Computed values

* SiSSe, atomically thin sheet, two layers, parallel, Se over S: HSE06@PBE calculated band gap 0.99 eV
* Li2TaNbO6 in R3, 1 + 1 superlattice: HSE06@PBE calculated band gap 5.46 eV
* SnSeTe, atomically thin sheet, two layers, turned 180°, Te over Se: LDA (VWN) calculated band gap 0.00 eV
* Al3Ga3P4As2 in Cm, 1 + 1 superlattice: PBE0@PBE calculated band gap 2.66 eV
* monoclinic Sn4S2SeTe in Pm: B3PW91 calculated band gap 1.18 eV
* tetragonal WFe in P4/mmm, 3 + 3 superlattice: RPBE calculated band gap 0.00 eV
* Sr2ZrTiO6 in P4/mmm, 2 + 2 superlattice: PBE calculated band gap 1.82 eV
* MoWS3Se in P3m1, 1 + 1 superlattice: GW (G0W0@PBE) (remark: doubtful) calculated band gap 1.16 eV
* CdBr2, atomically thin sheet: rev-vdW-DF2 calculated band gap 3.17 eV
* monoclinic Ga3Al3P2As2Sb2 in Pc, 2 + 2 superlattice: HSE06 calculated band gap 0.86 eV
* SnS2, sheet, two layers, turned 180°, S over S: LDA (VWN) calculated band gap 1.27 eV
* monoclinic ZrHfC2 in C2/m: PBE calculated band gap 0.00 eV